Calculated properties

MoN$_{6}$W$_{5}$ [No. 156] by r²SCAN => resistivity from phonons at 300 K (in the basal plane) 74.50 μΩ cm, resistivity from phonons at 300 K (along c) 48.95 μΩ cm, electron-phonon coupling constant λ 1.419, electrons' mean free path at 300 K 1.687 nm
NaPS [No. 11] by RPA@r²SCAN => formation energy -0.76 eV per atom
BrCl$_{4}$IRb$_{2}$Se [No. 107] by DD-r²SCANH => computed smallest direct gap 3.586 eV
As$_{4}$BGa$_{4}$Sb [No. 160] by SevenNet-0 (machine-learned potential) => formation energy -0.10 eV per atom